* Pt2MgSc2Y (P-3m1): DFT-r2SCAN ħω_p (intraband, unscreened) 3.39 eV, unscreened plasma energy (minimum over polarisation directions) 3.09 eV, lowest volume plasmon energy E_p 12.28 eV, plasmonic quality factor −ε_1/ε_2 at 633 nm 0.29, solar absorptance of an opaque sample 44 %, T_vis of a 10 nm film 36 %
* SnThIn2Te4 (P2/m): r2SCAN+rVV10 mean atomic volume 35 Å^3/atom
* Ga2Zn4La3 (C2/m): DFT-r2SCAN electron occupation of the 4s subshell per gallium atom 1.3, E_F-referenced center of mass of the occupied Ga 4s partial DOS -6.07 eV, electron occupation of the 4p subshell per gallium atom 2.8, E_F-referenced center of mass of the occupied Ga 4p partial DOS -1.60 eV
* Cu2Ba3O6 (I4/mmm): DFT-r2SCAN N_5d(E_F) of Ba in states/(eV·Ba atom) 0.018, N_3d(E_F) of Cu in states/(eV·Cu atom) 0.31, N_2p(E_F) of O in states/(eV·O atom) 0.18